When S on O's site in monoclinic ZrO2 (space group P21/c) (charge +3, spin 1/2, on the O site with 3 Zr at a mean 2.09 Å, about C1 symmetry, nucleus: S with 1 O at 1.64 Å and 4 Zr at 2.52 to 3.09 Å, part of the defect and with the most spin) is calculated with PBEsol on HSE06 geometries (remark: this charge is never the stable one; the sign means little, as η is near 1), the quadrupole coupling eQVzz/h of ³³S is 40.3 MHz. We ran PBEsol on HSE06 geometries on a nearest-neighbor S_O–Li_Zn pair in wurtzite ZnO (space group P6_3mc) (charge 0, spin 1/2, about Cs symmetry, nucleus: S with 3 Zn at 2.28 to 2.30 Å and 1 Li at 2.43 Å, part of the defect and with the most spin) (remark: this charge is never the stable one) and found that its quadrupole coupling eQVzz/h of ³³S is -11.2 MHz and its net spin on the atom (in its Voronoi cell) is 0.304 electrons. When a nearest-neighbor S_C–Al_C pair in diamond (C) (charge 0, spin 1/2, about Cs symmetry, nucleus: S with 3 C at 1.71 to 1.72 Å and 1 Al at 2.01 Å, part of the defect and with the most spin) is calculated with PBEsol on HSE06 geometries, the quadrupole coupling eQVzz/h of ³³S is 32.6 MHz and the net spin on the atom (in its Voronoi cell) is 0.285 electrons. When a nearest-neighbor S_Si–In_Si pair in diamond cubic Si (charge 0, spin 1/2, about C3v symmetry, nucleus: S with 3 Si at 2.38 to 2.39 Å and 1 In at 2.69 Å, part of the defect, 2.38 Å from the atom with the most spin) is calculated with PBEsol on HSE06 geometries (remark: probably depends on the cell's size), the quadrupole coupling eQVzz/h of ³³S is 14.7 MHz and the net spin on the atom (in its Voronoi cell) is 0.044 electrons. When a nearest-neighbor S_O–Ge_Si pair in alpha-quartz SiO2 (charge +1, spin 1/2, about C1 symmetry, nucleus: S with 1 Si at 2.18 Å and 1 Ge at 2.25 Å, part of the defect and with the most spin) is calculated with DFT-HSE06, the quadrupole coupling eQVzz/h of ³³S is -30.6 MHz, the field-gradient asymmetry η is 0.64, the net spin on the atom (in its Voronoi cell) is 0.834 electrons, the net s spin on the atom (in its PAW sphere) is 0.017 electrons, the net p spin on the atom (in its PAW sphere) is 0.517 electrons and the net d spin on the atom (in its PAW sphere) is 0.002 electrons. We ran DFT-HSE06 on C on Ge's site next to S on Ge's site in diamond-cubic Ge (space group Fd-3m) (at the measured lattice, charge +1, spin 1/2, about C3v symmetry, nucleus: S with 3 Ge at 2.40 Å, part of the defect, 3.29 Å from the atom with the most spin) and found that its quadrupole coupling eQVzz/h of ³³S is 24.9 MHz, its field-gradient asymmetry η is 0.00, its net spin on the atom (in its Voronoi cell) is 0.020 electrons, its net s spin on the atom (in its PAW sphere) is 0.005 electrons and its net p spin on the atom (in its PAW sphere) is 0.009 electrons. When a nearest-neighbor Sr_Hf–S_O pair in monoclinic HfO2 (space group P2_1/c) (charge -1, spin 1/2, on the O site with 3 Hf at a mean 2.08 Å, about C1 symmetry, nucleus: S with 2 O at 2.33 to 2.56 Å, 3 Hf at 2.44 to 2.73 Å and 1 Sr at 2.92 Å, part of the defect and with the most spin) is calculated with DD-PBE0 on HSE06 geometries (remark: this charge is never the stable one), the quadrupole coupling eQVzz/h of ³³S is -30.5 MHz and the net spin on the atom (in its Voronoi cell) is 0.572 electrons. We ran r2SCAN on HSE06 geometries on a nearest-neighbor S_As–O_As pair in cubic GaAs (charge +1, spin 1/2, about Cs symmetry, nucleus: S with 4 Ga at 2.44 to 2.50 Å, part of the defect, 2.5 Å from the atom with the most spin) (remark: this charge is never the stable one) and found that its quadrupole coupling eQVzz/h of ³³S is 2.55 MHz and its net spin on the atom (in its Voronoi cell) is 0.063 electrons.